compound & space group & case & method & remark & result \\
\hline
monoclinic HfO₂ & P2₁/c, #14 & complex formed by Si at the Hf position and S at the O position, charge +1, spin 1/2, on the O site with 4 Hf at a mean 2.20 Å, about C1 symmetry, nucleus: O with 1 Si at 1.76 Å and 2 Hf at 2.12 to 2.19 Å, 2.62 Å from the atom with the most spin & HSE & this charge is never the stable one & ¹⁷O A_iso -4.23 MHz; ¹⁷O dipolar hyperfine coupling T (A∥ = a_iso + 2T) -2.46 MHz; e²qQ/h for ¹⁷O -3.74 MHz; asymmetry parameter η 0.28; integrated spin magnetization in the atom's Voronoi volume 0.014 electrons; s-orbital spin population in the atom's PAW sphere 0.001 electrons \\
a-Ga-Zn-O (cation ratio Ga:Zn = 1:5) & - & O atom (neighbours Ga at 1.83 Å (which has 4 O), Zn at 1.96 Å (4 O), Zn at 1.99 Å (4 O), Zn at 2.44 Å (5 O)), quenched structure 7, no defects & r²SCAN & not checked against measurements; a learned potential made the glass & O 1s binding energy shift in the initial-state approximation, relative to the O mean in the pristine film -0.13 eV \\
α-cristobalite SiO₂(101) slab with 4.9 single Si–OH groups per square nanometer of surface & - & reaction O-SiH2(NHtBu)* + NH2 → O-SiH(NHtBu)* + NH3 (hydrogen abstraction by a radical; following O-H* + SiH2(NHtBu)2 → O-SiH2(NHtBu)* + tBuNH2; the grafted Si is bonded to one O of the surface), 1.63 nm² supercell & HSE06-D3(BJ)//r2SCAN+rVV10 & - & vacuum-referenced LUMO level of the slab after the step and desorption of any gaseous product -2.42 eV \\
diamond cubic Si & Fd3̄m, #227 & complex formed by Cr at an interstitial site and a substitutional Ga atom, lowest formation energy configuration for each q & r²SCAN & - & relaxation volume ΔV_rel of the 0 charge state 9.5 Å³; slope of the defect formation energy versus biaxial strain in the (001) plane (tensile positive) for charge state 0 -73 meV/%; strain sensitivity of the defect formation energy under [110] uniaxial tensile stress, signed minimum over orientations (q = 0) -36 meV/%; strain derivative of the defect formation energy for uniaxial stress along [110] (tensile strain positive), charge state 0, maximum over defect orientations -32 meV/% \\
the product complex of the gas-phase protolysis Rh(MeCp)(chd) + CH3OH → Rh(CH3O)(chd) + MeCpH & - & singlet; MeCpH: 1-methylcyclopentadiene, chd: 1,3-cyclohexadiene & ωB97X-D3(BJ) & - & Rh–C distance (bond broken in the reaction) 2.23 Å; rhodium-carbon bond order from Mayer analysis for the bond that the reaction breaks 0.98; H–O distance (bond broken in the reaction) 4.48 Å; hydrogen-oxygen bond order from Mayer analysis for the bond that the reaction breaks 0.00; distance between the Rh and O atoms that become bonded in the reaction 1.96 Å; Rh-O MBO (bond formed on reaction) 0.62 \\
(0001)-oriented beta-Si₃N₄ with surface concentrations of 6.0 NH₂/nm2 and 6.0 NH/nm2 & - & reaction Si-N-H* + Ti(NMe2)4 → Si-N-Ti(NMe2)3* + HNMe2 (next cycle's ligand exchange; following N-H* + SiCl4 → N-SiCl3* + HCl and then N-SiCl3* + NH3 → N-SiCl2(NH2)* + HCl and then N-SiCl2(NH2)* + NH3 → N-SiCl(NH2)2* + HCl and then N-SiCl(NH2)2* + NH3 → N-Si(NH2)3* + HCl; the grafted Si is bonded to one NH of the surface), 1.50 nm² supercell & r2SCAN+rVV10 & - & Ti–N interatomic distance for the new bond in the product structure 1.94 Å \\
cluster of 2 tantalum atoms on the bare (001) face of C54 TiSi₂ & - & lowest-energy structure found, surface reactions included & RPBE & the same calculation in r2SCAN+rVV10 missed its lab check; may include a change of the surface itself; it reacts with the surface, and a lower structure may well be missing; the thin slab distorts; the surface is metastable, as it has a lower form & E_b/n relative to isolated adatoms (positive = attractive) -0.51 eV; per-atom energy with the bulk metal as zero -0.08 eV; energy released per atom on forming the adsorbed cluster from free gas-phase atoms (positive if exothermic) 7.55 eV \\
H_i in a-Ga-Zn-O (Ga:Zn = 2:1) & - & 168-atom supercell, sample 7, E_F at the CBM, referenced to ½H₂ & r²SCAN & a learned potential made the glass; the activation energy is too high, to judge by measurements & sum of the lowest formation energy and the long-range migration barrier, charge +1 0.42 eV \\